[hybrid DFT (HSE06)] monoclinic ZrO2 (space group P21/c), Al on Zr's site next to Ta on Zr's site, charge +1, spin 1/2, about C1 symmetry, nucleus: Zr with 7 O at 2.04 to 2.36 Å, 2.36 Å from the atom with the most spin (remark: a lower, rearranged state exists; the isotropic part is numerically unsure by about 3 MHz; the isotropic part lacks core polarization): principal ⁹¹Zr hyperfine value (smallest in size) = 7.91 MHz, principal ⁹¹Zr hyperfine value (middle in size) = 8.34 MHz, principal ⁹¹Zr hyperfine value (largest in size) = 9.92 MHz